DFT results

Q: What does PBEsol give for In3Al3P2As4 [Cm]?
A: The hole effective mass (harmonic mean over directions) is 0.162 mₑ.

Q: What does RPBE give for rhombohedral TiMg$_2$GeO$_6$ [#146] (under biaxial strain of +1.2% in the (0001) plane) (remark: doubtful)?
A: The hole effective mass (harmonic mean over directions) is 2.022 mₑ.

Q: What does SCAN give for cubic CaSO$_4$ (anhydrous calcium sulfate) [#216] (at a pressure of 3 GPa) (remark: doubtful: the differences between the cells may be largely numerical noise or rounding)?
A: The hole effective mass (harmonic mean over directions) is 3.760 mₑ.

Q: What does PBEsol give for Zn3InScO6 [R3m]?
A: The hole effective mass (harmonic mean over directions) is 1.377 mₑ.

Q: What does PBE give for lanthanum zirconium oxide pyrochlore (remark: doubtful)?
A: The hole effective mass (harmonic mean over directions) is 0.817 mₑ.

Task: estimate the PBEsol result for trigonal Mg$_2$Cd$_4$S$_3$Se$_3$ [#156].
Answer: hole effective mass (harmonic mean over directions) 0.390 mₑ

Task: estimate the PBEsol result for hexagonal ReBa$_3$H$_7$ [#194].
Answer: hole effective mass (harmonic mean over directions) 1.865 mₑ

Q: What does optB88-vdW give for alpha-Bi$_2$SeO$_5$ [#39] (ε_[001] = +1%, uniaxial)?
A: The hole effective mass (harmonic mean over directions) is 1.654 mₑ.

Q: What does r2SCAN give for CaCl2 [R-3m] (remark: doubtful)?
A: The hole effective mass (harmonic mean over directions) is 1.178 mₑ.

Task: estimate the PBE+D3(BJ) result for monoclinic PtSnS$_4$ [#10].
Answer: hole effective mass (harmonic mean over directions) 0.499 mₑ

Task: estimate the r2SCAN result for monoclinic SnK$_2$GeCl$_6$ [#6] (remark: doubtful).
Answer: hole effective mass (harmonic mean over directions) 1.031 mₑ

Q: What does PBE give for rhombohedral ScAlO$_3$ (scandium orthoaluminate) [#148] (remark: doubtful)?
A: The hole effective mass (harmonic mean over directions) is 1.961 mₑ.